Computed values

| Formula | Symmetry | Case | Theory | Remark | Result |
|---|---|---|---|---|---|
| rhombohedral ordered Mg0.5Cd0.5O | R-3m, no. 166 | Cl_O defect | r2SCAN with HSE06 band edges | - | donor level (+/0) above Ev 2.92 eV; donor level (+/0) below Ec 0.02 eV |
| β-silicon nitride | P63/m, no. 176 | (C_Si–v_Si) defect complex | HSE06 hybrid DFT | the host may rearrange around C_Si–v_Si(-1); C_Si–v_Si can rearrange into a lower defect | acceptor level (0/-) above Ev 1.57 eV; acceptor level (0/-) below Ec 4.21 eV |